{"compound": "gas-phase reaction SeH → Se + H", "method": "a collision-limit estimate on ωB97M(2)//PBE0-D3(BJ)", "remark": "not checked against measurements", "upper-limit estimate of log10(k_∞ / s⁻¹) at T = 200 °C": -19.5, "upper-limit estimate of log10(k_∞ / s⁻¹) at T = 300 °C": -13.4, "upper-limit estimate of log10(k_∞ / s⁻¹) at T = 400 °C": -9.2}
{"compound": "Ag at the Σ5 (310)[001] symmetric tilt grain boundary in fcc Rh", "system": "1.09 solute atoms per nm²", "method": "PBEsol", "remark": "the same calculation in r2SCAN missed its lab check", "most negative segregation energy among the sites, from the most stable site in bulk Rh (negative = attractive) [eV]": -0.72}
{"compound": "amorphous Al2O3 with 7.2 OH per nm²", "system": "reaction Mo(CO)6 → Mo(CO)5* + CO at a full inhibitor layer of (dimethylamino)trimethylsilane (bound by SiMe3(NMe2) + H* → SiC3H9* + C2H7N; 2.7 per nm²), less one molecule per cell,, 1.11 nm² cell, gas at 10 Pa", "method": "transition-state theory on r2SCAN+rVV10", "remark": "not checked against measurements; one patch of a glass that a learned potential made; the slab has a lower form; with estimated vibrations", "log10(net TOF / s⁻¹) at 150 °C, without competing reactions": -9.1, "log10(net TOF / s⁻¹) at 250 °C, without competing reactions": -7.6, "log10(net TOF / s⁻¹) at 350 °C, without competing reactions": -6.5}
{"compound": "shorted capacitor of wurtzite Al0.67Sc0.33N (0001) on Ti-ended TiN(111) and under Al(111)", "system": "8 cation planes thick, ordered alloy with zigzag chains of the rarer cation, rock-salt TiN and fcc Al strained to fit the film, abrupt single-domain model, at the top electrode", "method": "LDA on r2SCAN+rVV10 geometries", "remark": "the same calculation in r2SCAN+rVV10 missed its lab check; the bottom electrode is strained by up to 5.6%; an electrode reconstructed; includes any change in the interface's bonding", "change in the interfacial barrier E_C − E_F on ferroelectric switching (P away from minus toward the electrode) [eV]": 0.07}
{"compound": "gas-phase reaction Rh(thd)(cod) + H2 → RhH(cod) + Hthd", "system": "cod: 1,5-cyclooctadiene, thd: 2,2,6,6-tetramethyl-3,5-heptanedionato", "method": "ωB97M(2)//PBE0-D3(BJ)", "remark": "not checked against measurements; the saddle lies below the separated products; oxidative addition wasn't searched", "ΔH^‡ at 298 K for one step, referenced to isolated reactants [kJ mol⁻¹]": 120.0}
{"compound": "HfI4 adsorbed on amorphous SiO2 with 4.1 Si-CH3 per nm²", "system": "coverage 0.69 per nm², intact", "method": "r2SCAN+rVV10", "remark": "one small patch, and a learned potential made the glass; at best metastable, as a reacted form is lower in r2SCAN+rVV10", "shortest bond length between an Hf atom of the adsorbate and an O atom of the surface [angstrom]": 2.34, "largest Δd(Hf-I) on adsorption [angstrom]": 0.138}
{"compound": "P42/nmc-phase Hf0.5Zr0.5O2 whose cation sites are 6.25% Al and whose O sites are 1.56% vacant, the vacancies compensating the dopant", "system": "clamped to the polar phase's (111) plane at -3% biaxial strain, in its own lowest orientation, one quasi-random Hf15Zr15Al2O63 cell", "method": "LDA", "remark": "not checked against measurements; the tetragonal cell is distorted, and is tetragonal only on average", "shortest pseudocubic lattice parameter [angstrom]": 4.989, "intermediate pseudocubic lattice parameter [angstrom]": 5.002, "longest edge of the pseudocubic cell [angstrom]": 5.130}
{"compound": "the (311) twin boundary in rutile TiO2", "method": "r2SCAN", "remark": "may depend on the cell's size", "radius of the largest empty sphere, measured to the nearest atom center [angstrom]": 2.00}
{"compound": "V_N near the Si3N4/Al0.25Ga0.75N interface on the polar faces of Al0.25Ga0.75N", "system": "3.7 Å into the amorphous Si3N4 from interface 2, the N face, (000-1), of Al0.25Ga0.75N against Si3N4, at a site bonded to 3 Si", "method": "HSE06", "remark": "one site in one model", "net spin moment of the cell at charge +2 [μ_B]": 1, "closest Si–Si distance across the vacancy at charge +2 [angstrom]": 2.95, "maximum on-site spin moment from Hirshfeld partitioning, on Si, charge state +2 [μ_B]": 0.30}
{"compound": "reaction WI3⁺(g) → WI2(g) + I⁺(g)", "method": "ωB97M-V//ωB97X-D3(BJ)", "remark": "not checked against measurements; includes a large, rough spin-orbit shift; a ground state's spin is unsure", "dissociation energy D_0 [eV]": 5.43}
{"compound": "P42/nmc-phase ZrO2 whose cation sites are 6.25% Nd and whose O sites are 1.56% vacant, the vacancies compensating the dopant", "system": "clamped to the polar phase's (111) plane at 0% biaxial strain, in its own lowest orientation, one quasi-random Zr30Nd2O63 cell", "method": "PBEsol", "remark": "the same calculation in r2SCAN+rVV10 missed its lab check; the tetragonal cell is distorted, and is tetragonal only on average", "mean static relative permittivity at constant strain": 46.2, "strain-clamped static relative permittivity normal to the film, c axis at about 55° to the normal": 47.4, "minimum principal static dielectric constant (clamped, constant strain)": 25.2, "second-largest principal static permittivity at constant strain": 44.0, "highest principal component of the static clamped-strain permittivity": 69.4}
{"compound": "CH3C* dissociation into CH3* and C* on Co(0001)", "method": "r2SCAN+rVV10//rev-vdW-DF2", "remark": "not checked against measurements", "reaction energy at infinite separation of the adsorbed species [eV]": 0.80}
{"compound": "In-doped wurtzite Al0.75Sc0.25N with In on 12.5% of cation sites", "system": "stress-free, one quasi-random Al30Sc12In6N48 cell, uniform polarization reversal through the layered hexagonal structure", "method": "PBEsol", "remark": "not checked against measurements", "barrier height for polarization switching [meV per formula unit]": 125.2, "total energy change on polarization reversal with the dopant configuration frozen [meV per formula unit]": 6.2, "P_s = ΔP/2 along the c axis [μC/cm2]": 115.8}
{"compound": "rearranged variant of OH/a-InGaZnO4 after 3.4 Cl-for-OH substitutions per nm²", "system": "removal of one surface atom as GaCl3(g), 1.16 nm² cell", "method": "RPBE//r2SCAN+rVV10", "remark": "not checked against measurements; a rebuilt layer, which a real surface needn't reach; an upper bound; one patch of a glass that a learned potential made", "minimum removal energy over the sites sampled, any ligands coming from the surface [eV]": 3.82}
{"compound": "aqueous cleavage of the Si-O bond of Si(CH2Cl)(OH)2-OSiH3 (a cluster model of a low-k film or a silane's monolayer) by HF with H3O⁺", "system": "3 further explicit waters, etchant at 1 mol/L, its parts already together, associative path", "method": "LC-ωPBE-D3(BJ)/SMD//B3LYP-D4", "remark": "this method missed its lab check; in ωB97M-V/SMD it lies below a neighboring minimum, so is no barrier from that side", "ΔG of TS2 vs. separated reactants (H transfer, 25 °C) [kJ mol⁻¹]": 43.7}
{"compound": "HI adsorbed on bare CoSi2(111), ending in a Si-Co-Si trilayer", "system": "coverage 0.91 per nm², intact", "method": "rev-vdW-DF2", "remark": "at best metastable, as a reacted form is lower in r2SCAN+rVV10", "shortest bond length between an I atom of the adsorbate and an Co atom of the surface [angstrom]": 2.63}
{"compound": "A15 Mo3Si", "space_group": "Pm-3n", "system": "r2SCAN structure", "method": "r2SCAN with spin–orbit coupling", "product of bulk resistivity and electron mean free path, ρ₀λ, for constant mean free path [×10⁻¹⁶ Ω m²]": 9.72}
{"compound": "phosphosilicate glass (P/Si molar ratio 0.125, simulated as Si32P4O74)", "system": "reaction Si-O + HBr → Si-Br + H-O of one molecule with one Si-O bond, at one 1.62 Å bond picked as typical, with the attacked Si bonded to 4 O, and the leaving O to 2 Si at an angle of 148° to the bond, in the product", "method": "r2SCAN+rVV10", "remark": "the glass is a bond-switching model", "Bader charge on the attacked Si atom [e]": 3.13, "partial charge (Bader) on the leaving O [e]": -1.48, "Bader charge on the Br atom of the molecule [e]": -0.67, "partial charge (Bader) on the transferred H [e]": 0.66}
{"compound": "D022 Al3Hf", "space_group": "I4/mmm", "system": "(111) top surface, current along [1-10], single crystal with fully diffuse surfaces, D022 structure", "method": "r2SCAN + a Boltzmann size-effect model", "remark": "not checked against measurements; its bulk resistivity comes from a calculation that missed its lab check", "resistivity at 295 K for a film thickness of 5 nm [μΩ cm]": 15.8, "resistivity at 295 K for a film thickness of 10 nm [μΩ cm]": 12.6, "resistivity at 295 K for a film thickness of 20 nm [μΩ cm]": 10.9}
{"compound": "the (41-51) twin boundary in hcp Ru", "method": "r2SCAN", "remark": "not checked against measurements", "interfacial work of separation [J/m2]": 4.65}
{"compound": "gaseous SiHFBr", "system": "name: bromofluorosilyl radical", "method": "r2SCAN-D4//ωB97X-D3(BJ)", "adiabatic ionization energy (AIE) [eV]": 8.06}
{"compound": "pristine m-HfO2(-111)", "system": "ordered monolayer of the phosphonic acid C11H25O3P (R-PO(OH)2 → RPO3H* + H*, R = undecyl, H* on a surface anion), 2.29 molecules per nm², 1 per cell", "method": "rev-vdW-DF2", "remark": "this kind of calculation missed its lab check; protons moved, so the layer isn't quite the equation's product", "molecular layer thickness, taken as the vertical distance from the uncoated surface's top atom to the layer's top atom, H not counted [angstrom]": 8.0}
{"compound": "bimolecular oxidative-addition reaction between Ru(C6H6)(g) and SiH2Cl2(g) producing RuH(SiHCl2)(C6H6)(g)", "method": "ωB97X-V", "Ru partial charge in the first reactant (Hirshfeld scheme) [e]": 0.20}
{"compound": "2H-MoS2", "space_group": "P63/mmc", "system": "Sn at the Mo position (Sn_{Mo})", "method": "G0W0@r2SCAN + r2SCAN+rVV10 relaxation energies", "remark": "not converged with the cell's size; not checked against measurements", "charge-state transition level (-1/-2) referenced to the VBM [eV]": 0.95}
{"compound": "VAl3 intermetallic", "space_group": "I4/mmm", "system": "(101) slab, outer planes as cut: Al/V/Al/Al at depths of 0.0/0.9/1.7/2.6 Å, axes: 3.8 × 3.8 × 8.3 Å", "method": "rev-vdW-DF2", "remark": "not checked against measurements", "E_surf (at mid-range chemical potentials) [J/m2]": 2.39, "E_surf (Al-poor limit) [J/m2]": 2.31, "E_surf (Al-rich limit) [J/m2]": 2.48}
{"compound": "gas-phase dissociative electron attachment e⁻ + NiF(acac) → Ni(acac) + F⁻", "system": "acac: acetylacetonato", "method": "r2SCAN-D4//ωB97X-D3(BJ)", "remark": "not checked against measurements", "reaction threshold energy from thermochemistry at 0 K [eV]": 1.51}
{"compound": "the (213) twin boundary in θ-CuAl2", "method": "r2SCAN", "remark": "may include another fault beside the boundary", "shortest Al–Al interatomic distance [angstrom]": 2.67, "minimum Al-Cu internuclear distance [angstrom]": 2.44, "shortest Cu–Cu interatomic distance [angstrom]": 2.33}
{"compound": "wurtzite ZnO", "space_group": "P63mc", "method": "r2SCAN", "phonon cutoff frequency [THz]": 17.3, "orientation-averaged P-wave velocity V_P [km s⁻¹]": 6.06}
{"compound": "surface reaction CH2CH(CH2)O_ads → CH2CHO_ads + CH2_ads over Mo(110)", "method": "r2SCAN+rVV10//rev-vdW-DF2", "remark": "the same calculation in rev-vdW-DF2 missed its lab check", "intrinsic activation energy of the surface step, from the adsorbed reactant [eV]": 0.46}
{"compound": "zinc-blende AlAs", "space_group": "F-43m", "system": "Al on As's site, in its lowest form at each charge", "method": "HSE06", "remark": "not checked against measurements", "relaxation volume in charge state 0 [Å³]": 10.3, "biaxial strain coefficient of the defect formation energy ((001) plane, tensile positive), lowest value over all orientations, charge state 0 [meV/%]": -76, "(dE_f/dε_∥)_max over orientations, (001) biaxial strain, tension positive, q = 0 [meV/%]": -39, "dE_f/dε for uniaxial stress ∥ [110] (ε > 0 in tension, q = 0, min. over orientations) [meV/%]": -67, "dE_f/dε for uniaxial stress ∥ [110] (ε > 0 in tension, q = 0, max. over orientations) [meV/%]": -7}
{"compound": "nonpolar layered hexagonal Al0.75Sc0.25N in which the layers are held flat, beryllium substitutes for 6.25% of the cations and 2.08% of the nitrogen sites are left empty to compensate", "system": "stress-free, one quasi-random Al33Sc12Be3N47 cell", "method": "PBEsol", "remark": "not checked against measurements", "a-axis lattice parameter [angstrom]": 3.396, "cell length c [angstrom]": 4.223}
{"compound": "gaseous ScFCl2", "system": "name: dichlorofluoroscandium", "method": "binary-encounter-Bethe (BEB) theory on Hartree-Fock orbitals with an ωB97M-V threshold", "remark": "not checked against measurements; Hartree-Fock's electronic state may differ from DFT's", "electron-impact TICS at 12 eV [Å²]": 0.0169, "electron-impact TICS at 15 eV [Å²]": 1.00, "electron-impact TICS at 20 eV [Å²]": 3.38, "electron-impact TICS at 30 eV [Å²]": 6.58, "electron-impact TICS at 50 eV [Å²]": 9.21, "electron-impact TICS at 70 eV [Å²]": 9.88}